When the aqueous cleavage of the Si-O bond of Si(OH)2F-OSi(OH)3 (a cluster model of SiO2) by water (1 further explicit water, in pure water, an alternative to the lowest path found, associative path) is calculated with DLPNO-CCSD(T)/CBS//B3LYP-D4 plus ωB97M-V/SMD solvation (remark: this method missed its lab check), the Gibbs energy barrier at 25 °C (largest rise from the reactants or any minimum reached first) is 92.6 kJ/mol.
We ran DD-PBE0 on HSE06 geometries on Sc at the Hf position next to a H interstitial defect (Sc_Hf–H_i) in ferroelectric orthorhombic hafnium oxide (charge -1, spin 1/2, about C1 symmetry, nucleus: H with 1 O at 1.03 Å, 2 Hf at 2.32 to 2.57 Å and 1 Sc at 2.39 Å, part of the defect and with the most spin) (remark: this charge is never the stable one; the electron may be partly the host's own) and found that its isotropic ¹H hyperfine coupling a is 19.7 MHz, its axial ¹H hyperfine coupling b (A∥ = a + 2b) is 21.0 MHz and its net spin on the atom (in its Voronoi cell) is 0.256 electrons.
When the etch step *PdCl + *Cl → PdCl2(g) (the Pd is an adatom, and takes Cl from the terrace) on Pd(111) with 3.8 Cl per nm² on its terrace (1.05 nm² cell) is calculated with rev-vdW-DF2//r2SCAN+rVV10 (remark: not checked against measurements; its electronic state is in doubt), the reaction energy (to the adsorbed products, before desorption) is -0.40 eV and the reaction energy (to the adsorbed product in its lowest form found) is -0.54 eV.
When a Zn atom (neighbours O at 1.94, 1.94 and 1.98 Å; H at 1.81 Å; nearest metal Zn at 2.73 Å; 1.81 Å from the defect) at an O vacancy holding one H (charge +1; as H on metal; the missing O was bonded to 4 Zn; nearest metals Zn at 1.9 Å, Zn at 1.9 Å, Zn at 2.0 Å, Zn at 2.5 Å and Zn at 3.5 Å) in amorphous In-Zn mixed oxide with a molar In-to-Zn ratio of 1:2 is calculated with HSE06 on r2SCAN geometries (remark: such values missed their lab check; a learned potential made the glass; the sign means little, as η is near 1), the quadrupole coupling C_Q of ⁶⁷Zn is 15.5 MHz and the field-gradient asymmetry η is 0.90.
When the product complex of the gas-phase abstraction Ru(dmbd)(CO)3 + O → Ru(CH3C(CH2)C(CH2)CH2)(CO)3 + OH (triplet; dmbd: 2,3-dimethylbutadiene) is calculated with ωB97X-D3(BJ), the C-H distance (bond that the reaction breaks) is 3.61 Å, the C-H Mayer bond order (bond that the reaction breaks) is 0.00, the O-H distance (bond that the reaction forms) is 0.96 Å and the O-H Mayer bond order (bond that the reaction forms) is 0.97.
When Fe on Ga's site next to interstitial N in wurtzite GaN (P63mc) (charge -1, spin 3/2, about Cs symmetry, nucleus: Ga with 5 N at 1.92 to 2.03 Å, 3.17 Å from the atom with the most spin) is calculated with r2SCAN on HSE06 geometries, the quadrupole coupling eQVzz/h of ⁶⁹Ga is 28.7 MHz and the net spin on the atom (in its Voronoi cell) is 0.004 electrons.
When the reaction CH3CCHC* → CH2CCHC* + H* on Sc/Si-terminated ScSi(010) (axes c < a < b) is calculated with rev-vdW-DF2 (remark: not checked against measurements), the reaction energy (each species adsorbed separately) is 0.42 eV.
When an O vacancy with added N near the interface of Al2SiO5 on GaN(0001) (0.8 Å into the amorphous Al2SiO5 from interface 1, the Ga face, (0001), of GaN against Al2SiO5) is calculated with r2SCAN (remark: one site in one model; a metastable level in HSE06; the glass itself may hold the carrier; the same calculation in HSE06 missed its lab check), the transition level above valence band of GaN (+1/0) is 0.16 eV.
We ran HSE06 on (La, Mo) co-doped monoclinic Hf0.5Zr0.5O2 (P21/c) with 12.5% La and 6.25% Mo on the cation sites (relaxed lattice parameters and positions (zero stress), one Hf13Zr13La4Mo2O64 SQS, no configurational averaging) (remark: not checked against measurements; the monoclinic phase is strongly distorted) and found that its shortest edge of the pseudocubic cell is 5.161 Å, its middle edge of the pseudocubic cell is 5.219 Å and its longest edge of the pseudocubic cell is 5.495 Å.
We ran r2SCAN+rVV10 on the reaction P-O + HBr → P-Br + H-O of one molecule with one P-O bond in borophosphosilicate glass with a 3:2:14 molar ratio of boron to phosphorus to silicon (model composition Si28B6P4O75) (one representative site: d(P–O) = 1.58 Å, ∠P–O–B = 140°, attacked P neighbors 4 O, leaving O neighbors 1 B + 1 P) (remark: this method missed its lab check on reaction energies; the glass is a bond-switching model; other bonds change too) and found that its reaction energy (from the free gas and the empty glass, negative if favourable) is 0.52 eV.
When HCl-treated amorphous InGaZnO4 (bare before treatment, 6.0 HCl/nm² adsorbed) (A = 1.16 nm² per surface cell) is calculated with r2SCAN+rVV10 (remark: a rebuilt layer, which a real surface needn't reach; one patch of a glass that a learned potential made), the shift of the vacuum level from the unmodified surface (against the potential deep in the slab) is 0.38 eV.
When the Ge-Ge bond scission of the Ge model cluster GeH(OH)2-GeH3 by HF in the presence of H3O⁺ in water (reactants plus 3 explicit H2O, preformed etchant complex conc. 1 M, associative mechanism, alt. to lowest path found) is calculated with r2SCAN-D4/SMD//B3LYP-D4 (remark: this method missed its lab check; ωB97M-V's barriers for Ge and SiGe are far above those from measured etch rates), the Gibbs energy barrier at 25 °C (largest rise from the reactants or any minimum reached first) is 155.9 kJ/mol.
We ran PBEsol on rescaled r2SCAN geometries on an extra B atom in amorphous Ti42Si8N50 (in one cell, at the highest saddle of the easiest endless path, with nearby atoms N 1.39, Si 1.90, Si 2.14, Ti 2.15 Å away, without zero-point energy) (remark: not checked against measurements; the glass itself settled at a site, which makes this unsure; a cell of the glass isn't fully settled; the settled glass's own saddles weren't calculated, which makes the barrier unsure; for H in metallic glasses such barriers are mostly above the measured ones; a learned potential made the glass) and found that its activation energy of diffusion is 3.08 eV.
We ran r2SCAN ΔSCF on r2SCAN+rVV10 geometries on an I atom (bonded to Si) of intact adsorbed SiI4 on NiSi(010) (clean surface, Pnma indexing, b = shortest axis) (adsorption density 0.89 nm⁻²) (remark: not checked against measurements; the thin slab distorts; the surface is metastable, as it has a lower form; partly dissociated, with a bond stretched by over 18%; at best metastable, as a reacted form is lower; a charge-transfer final state, so the main line may lie higher) and found that its core-level I 3d5/2 binding-energy shift (relative to I bonded to Si in gaseous SiI4, after adding the adsorbate-free surface's work function) is -2.07 eV and its final-state (screening) part of the I 3d5/2 shift (relative to I bonded to Si in gaseous SiI4, after adding the adsorbate-free surface's work function) is -2.12 eV.
We ran PBEsol on equiatomic iron-cobalt (Pm-3m, cubic) (stretched along [111], otherwise unconstrained) (remark: past the first instability in PBEsol) and found that its distance between the Co-Fe neighbours that the load stretches most (at 35% tensile strain) is 3.276 Å.
We ran HSE06 at r2SCAN's lattice on C on Al's site next to Zn on Al's site in α-Al2O3 (R-3c) (charge +1, C1 symmetry, local vibrational mode: the 2nd highest of 3) (remark: its lab check passed, but had no case like this) and found that its harmonic wavenumber is 1420 cm-1.
When O in fcc Al (at the Σ3 (112)[1-10] STGB) (solute coverage of 1.28 nm⁻²) is calculated with r2SCAN (remark: this method missed its lab check), the segregation energy from its most stable site in bulk Al (negative if bound) (most stable site) is -0.24 eV.
We ran transition-state theory on ωB97M-V//r2SCAN+rVV10 on the ligand transfer F* + TiCl4 → Cl* + TiFCl3, which hands Cl to a top Cd atom (originally bonded to 7 F) on (111) CdF2 (A = 1.50 nm² per surface cell) (remark: r2SCAN+rVV10 missed its lab check on barriers; a higher saddle may lie on the way; the products lie above the transition state) and found that its log10 of the rate constant of crossing the barrier in s⁻¹ (from the adsorbed state, 150 °C) is 6.9, its log10 of the rate constant of crossing the barrier in s⁻¹ (from the adsorbed state, 250 °C) is 8.1 and its log10 of the rate constant of crossing the barrier in s⁻¹ (from the adsorbed state, 350 °C) is 8.9.
When the band of the Si-O stretch of OH bonded to Si (mixed with the motion of the slab's own bonds; the lower in wavenumber of 2 such; one mode per cell) at the reacting site before the step O-HfI3* + H2O → O-HfI2(OH)* + HI (earlier: HfI4 binds at O-H and loses I as HI) on α-cristobalite SiO2(101) surface with 4.9 single silanol groups per nm² (A_cell = 1.6 nm²) is calculated with rev-vdW-DF2 (remark: not checked against measurements), the infrared intensity (per cell, field normal to the surface) is 13 km/mol.
We ran r2SCAN on r2SCAN+rVV10 geometries on the reaction Si-H + CH3OH → Si-OCH3 + H2 of one molecule with one Si-H bond in amorphous hydrogenated silicon with 10 at.% hydrogen content (simulated as H12Si108) (representative 1.49 Å Si–H bond, attacked Si with 1 H + 3 Si neighbours, leaving H with 1 Si) (remark: barely checked against measurements; a learned potential made the glass; some cells of the glass have a lower form; probably about 0.2 eV too low, to judge by coupled cluster on molecules) and found that its transition-state energy (relative to the free gas and the empty glass) is 2.09 eV.
When a periodic anatase TiO2/GeO2 (100) heterostructure (2 and 1 cation planes in turn, stress-free, space group Imma, the ideal anatase cell's axes) is calculated with PBEsol on r2SCAN+rVV10 geometries (remark: this method missed its lab check), the optical permittivity along a is 5.80, the optical permittivity along b is 5.79 and the optical permittivity along c is 5.54.
When the reaction Al-O + HCl → Al-Cl + H-O of one molecule with one Al-O bond in HfAl2O5 with an amorphous structure (site selected as typical, Al–O distance 1.68 Å, first shell of 4 O for the attacked Al and 2 Al for the leaving O, Al–O–Al = 139°) is calculated with r2SCAN on r2SCAN+rVV10 geometries (remark: the same calculation in r2SCAN+rVV10 missed its lab check on reaction energies; a learned potential made the glass; other bonds change too; the search is unsure in glasses with a metal; the molecule falls apart with no barrier; the attacked bond doesn't fully break), the reaction energy (from the free gas and the empty glass, negative if favourable) is 1.88 eV.
When tetragonal (P42/nmc) HfO2 with La on 12.5% of the cation sites, Si on 6.25% of the cation sites and compensating vacancies on 3.12% of the O sites (stress-free, one quasi-random Hf26La4Si2O62 cell) is calculated with HSE06 on r2SCAN+rVV10 geometries (remark: the same calculation in r2SCAN+rVV10 missed its lab check; the tetragonal cell is distorted, and is tetragonal only on average), the energy relative to the polar Pca21 phase is -53.9 meV per formula unit.
We ran ωB97M-V/SMD//B3LYP-D4 on the aqueous cleavage of the Si-N bond of Si(NHSiH3)2(NH2)-NH2 (a cluster model of silicon nitride) by water (helped by H3PO4) (3 further explicit waters, etchant at 1 mol/L, associative path) (remark: this method missed its lab check; the change with temperature is unreliable; another of the molecules may react from a side branch more easily; ωB97M-V's Si-N barriers are far below those from measured etch rates) and found that its Gibbs energy barrier at 80 °C (largest rise from the reactants or any minimum reached first) is 52.0 kJ/mol, its log10 of the Eyring rate per bond in s⁻¹ (80 °C, 1 mol/L of etchant) is 5.2, its Gibbs energy barrier at 160 °C (largest rise from the reactants or any minimum reached first) is 53.8 kJ/mol and its log10 of the Eyring rate per bond in s⁻¹ (160 °C, 1 mol/L of etchant) is 6.5.
When Cl at the C position (ClC) in 4H-silicon carbide (P6_3mc, hexagonal) (4H polytype, charge +1, on the C site with 4 Si at 1.88 to 1.90 Å, atom: Cl with 4 Si at 2.25 to 2.62 Å, part of the defect) is calculated with PBEsol ΔSCF on r2SCAN geometries (remark: such values missed their lab check, which had only other elements; the ground state's spin is unsure), the core-level Cl 2p binding-energy shift (relative to Cl on C's site at charge +3) is -1.12 eV.
We ran harmonic transition-state theory on r2SCAN+rVV10//rev-vdW-DF2 on the reaction Pt(CH3)2(CO)2* → Pt(CH3)2(CO)* + CO* on Si-terminated PtSi(011) (axes b < a < c) precovered with 2.5 H per nm² (1.58 nm² cell) (remark: the same calculation in rev-vdW-DF2 missed its lab check on clean surfaces' barriers; only an estimate, as no saddle converged; may be too fast, as any rise to the separated fragments isn't counted) and found that its log10 of the reaction probability per collision from the gas (300 °C, if the layer doesn't block it) is 0.0.
We ran r2SCAN+rVV10 on Co_Zr in free-standing monolayer 1T-ZrS2 (remark: a lower bound, as the guest's own compounds aren't counted; not checked against measurements) and found that its formation energy when neutral (Zr-rich, with Co from hcp Co) is 5.91 eV and its formation energy when neutral (S-rich, with Co from hcp Co) is 0.72 eV.
We ran ωB97M-V/SMD//B3LYP-D4 on the aqueous cleavage of the Mo-O bond of MoO2(OH)-OMoO2OH (a cluster model of MoO3) by HF with H3O⁺ (3 further explicit waters, etchant at 1 mol/L, its parts already together, a path on which the metal first binds the new group) (remark: this method missed its lab check; rough, as its top isn't a saddle; the metal has fewer neighbors than in many solids, so may react far more easily than its film; the metal may hold too few waters; ωB97M-V's barriers on metals are below measured ones; forms with a further bridge, which can be much lower, were left out) and found that its gas-phase electronic part of the Gibbs energy barrier at 25 °C is -69.9 kJ/mol, its continuum solvation part of the Gibbs energy barrier at 25 °C is 110.8 kJ/mol, its zero-point part of the Gibbs energy barrier at 25 °C is -7.3 kJ/mol, its thermal enthalpy part of the Gibbs energy barrier at 25 °C is -0.8 kJ/mol and its entropic (-TΔS) part of the Gibbs energy barrier at 25 °C is 0.8 kJ/mol.
When germanium telluride (R3m, rhombohedral) (polar rhombohedral structure, uniaxial tension along [10-11], other stresses relaxed) is calculated with PBEsol, the true tensile stress (at 1% tensile strain) is 0.47 GPa, the true tensile stress (at 2.5% tensile strain) is 1.10 GPa, the true tensile stress (at 5% tensile strain) is 1.89 GPa, the true tensile stress (at 7.5% tensile strain) is 2.48 GPa, the true tensile stress (at 10% tensile strain) is 2.88 GPa and the true tensile stress (at 12.5% tensile strain) is 3.14 GPa.
We ran HSE06 on a Cr interstitial defect (Cr_i) in MgSe4Zn3 (P-43m, cubic) (atomically ordered alloy) (remark: a lower state may be missing; this method missed its lab check on levels) and found that its zero phonon line (electron capture at charge +2) is 1.77 eV, its relaxation energy (electron capture at charge +2) is 0.61 eV, its emission peak if radiative (electron capture at charge +2) is 1.17 eV and its emission width at 300 K (electron capture at charge +2) is 0.43 eV.
When the reaction Si-N + H2S → Si-SH + H-N of one molecule with one Si-N bond in Si2N2O with an amorphous structure (avg. over 3 typical bond sites) is calculated with r2SCAN on r2SCAN+rVV10 geometries (remark: the same calculation in r2SCAN+rVV10 missed its lab check on reaction energies; a learned potential made the glass; many such bonds gave no path; at some sites the attacked bond doesn't fully break), the reaction energy (from the free gas and the empty glass, negative if favourable) is 3.12 eV.
We ran transition-state theory on rev-vdW-DF2//r2SCAN+rVV10 on the etch step (*Ge)2SiCl2 → the surface without it + SiCl2(g) (SiCl2 leaving; once the site has reacted with 1 HCl) on Si0.5Ge0.5(100)-(2×1):Cl (one Cl per dimer atom) (at the Si that starts bonded to Cl at 2.05, Cl at 2.07, Ge at 2.40 and Ge at 2.41 Å, whose 2.41 Å bond breaks, whose 2.40 Å bond breaks, 1.22 nm² cell) (remark: r2SCAN+rVV10 missed its lab check on barriers; includes the strain of a crowded layer; one random arrangement of the alloy; the products lie above the transition state; the saddle may be that of another motion) and found that its log10 of the rate constant of crossing the barrier in s⁻¹ (25 °C) is -7.0, its log10 of the rate constant of crossing the barrier in s⁻¹ (250 °C) is 2.0 and its log10 of the rate constant of crossing the barrier in s⁻¹ (600 °C) is 6.8.